Tl2Hg3Se4 (C2/c) was studied in r2SCAN+rVV10, with faces that a learned potential relaxed and DFT didn't, where its nanoparticle formation energy ΔE_f at a size of 5 nm, using slab models relaxed only with a machine-learned interatomic potential equals -0.257 eV/atom.